First-principles data

1. Ru(CO)<sub>5</sub>(a) → Ru(CO)<sub>4</sub>(a) + CO(a) on Al-terminated RuAl(100) with 5.0 adsorbed C<sub>2</sub>H<sub>5</sub> per nm², 1.61 nm² cell: RPBE//rev-vdW-DF2 (remark: the reactant is unbound in this method, so this means little) forward barrier E<sub>a</sub>,fwd, referenced to the adsorbed reactant 1.33 eV
2. reaction Ir(CH2CHCHCH2)(Cp)* → Ir(Cp)* + CH2CHCHCH2* on Ir(111) precovered with 7.4 O per nm², 1.61 nm² cell: optB88-vdW//rev-vdW-DF2 (remark: the same calculation in rev-vdW-DF2 missed its lab check on clean surfaces' barriers; DFT didn't follow the whole path) forward barrier E<sub>a</sub>,fwd, referenced to the adsorbed reactant 0.73 eV, E<sub>TS</sub> relative to the gas-phase reactant -0.50 eV